First-principles data

We ran r2SCAN on rhombohedral C2CaHf3N2 (space group No. 166) and found that its modulus of elasticity in shear is 165 GPa and its elastic modulus (E) is 392 GPa.